Computed values

| crystal | symmetry | case | functional | remark | calculated band-gap energy [eV] | experimental value |
|---|---|---|---|---|---|---|
| AlBN2 | No. 160 | - | GW (G₀W₀@r²SCAN) | - | 4.57 | - |
| Ni3Cu | C2/m | (010) surface, 7.4 Å film | vdW-DF2 | - | 0.00 | - |
| BaCuBiAs | P4/nmm | - | DFT-HSE06 | - | 0.00 | - |
| Zr2Ta3NbN2 | No. 99 | - | r²SCAN+D3(BJ)-ATM | - | 0.00 | - |
| SnGeSSe (100) surface | No. 59 | 9.9 Å thin film | DFT (LDA) | - | 0.00 | - |
| Ga3N2P | C2 | (100) surface, 10.1 Å film | DFT-PBEsol | - | 1.21 | - |
| Sr2CdO3 (010) surface | No. 71 | 10.1 Å thin film | DFT-HSE06 | - | 3.09 | - |
| GeSiO4 (001) surface | No. 113 | 11.2 Å thin film | HSE06@PBE | - | 2.93 | - |
| MgAg2TiS4 | No. 82 | - | DFT-HSE06 | - | 2.44 | - |
| Sn5SiC2 | No. 6 | - | DFT-r2SCAN | - | 0.00 | - |
| ZnBi2F12 | No. 2 | isolated sheet, 1 ML | HSE06+D3(BJ) | - | 4.58 | - |
| CsYSnCl6 (11-20) surface | No. 149 | 3.6 Å thin film | HSE12s | - | 3.94 | - |
| triclinic cupric tungstate | - | - | HISS | not the ground state | 3.91 | band gap 2.25 eV |
| ScAgGa (11-20) surface | No. 194 | 6.7 Å thin film | DFT-HSE06 | - | 0.00 | - |
| TiCo5Al4 | No. 123 | - | DFT-r2SCAN | - | 0.00 | - |
| AgIn12Bi6 (0001) surface | No. 148 | 9.2 Å thin film | DFT-HSE06 | - | 0.00 | - |